Simulation summary

PdZnSb2 (space group P-3m1) by GGA-PBEsol → resistivity at 300 K 17 μΩ cm
TiNb2Mo3 (space group P4/mmm) by r2SCAN meta-GGA → resistivity at 300 K 15 μΩ cm
LaAuAl (space group P-62m), on the lattice of LaNiAl by r2SCAN meta-GGA → resistivity at 300 K 33 μΩ cm
NbNi (space group P2<sub>1</sub>/m), on the lattice of MoNi by GGA-PBEsol → resistivity at 300 K 21 μΩ cm [experiment: unstrained NbNi (amorphous): resistivity = 195 μΩ cm (metallic glass)]
LiMgCuSn (space group F-43m) by GGA-PBEsol (remark: doubtful: two programs disagree under PBEsol) → resistivity at 300 K 13 μΩ cm
PtCd<sub>5</sub> (space group P-62m), on the lattice of PtAg5 by GGA-PBEsol → resistivity at 300 K 4 μΩ cm
EuGe2-type BaSi<sub>2</sub>, -2.4% uniaxial strain along [11-20] by r2SCAN meta-GGA → resistivity at 300 K 32 μΩ cm
Li<sub>2</sub>AuGe (space group F-43m) by r2SCAN meta-GGA → resistivity at 300 K 13 μΩ cm